Simulation summary

Q: What does PBEsol give for Zn$_{3}$CdSSe$_{2}$Te in Pm?
A: The m$_{e}$* is 0.08 mₑ.

Task: estimate the LDA result for CaSr$_{2}$As$_{2}$ in P$\bar{3}$m1.
Answer: m$_{e}$* 0.39 mₑ